Task: estimate the AMSET without the carriers' screening of phonons (r2SCAN's bands fitted to HSE06's, with spin-orbit coupling) result for Ca₄As₂S (No. 122).
Answer: μh (AMSET, 300 K) 37 cm2/V·s, (S²σ)_max for hole doping (AMSET, T = 300 K) 2.7 μW/(cm K²), p-type Seebeck coefficient S (10¹⁹ cm⁻³, 300 K, AMSET) 205 uV/K, maximum p-type thermoelectric figure of merit at 300 K (assumed κL) 0.07, second-best-axis μp at 300 K computed with AMSET 44 cm2/V·s and inverse hole lifetime due to polar phonons in the impurity-free crystal at 300 K 84.4 per ps

Q: What does AMSET (r2SCAN's bands fitted to HSE06's, with spin-orbit coupling) give for AgRb₅I₄ (No. 139)?
A: The μh (AMSET, 300 K) is 0.97 cm2/V·s, the p-type Seebeck coefficient S (10¹⁹ cm⁻³, 300 K, AMSET) is 557 uV/K, the second-best-axis μp at 300 K computed with AMSET is 1 cm2/V·s, the inverse hole lifetime due to polar phonons in the impurity-free crystal at 300 K is 449.2 per ps, the fraction of hole scattering due to polar phonons in the pure crystal at 300 K is 97 % and the AMSET electrical conductivity at 300 K for a hole concentration of 10¹⁹ cm⁻³ is 3 S/cm.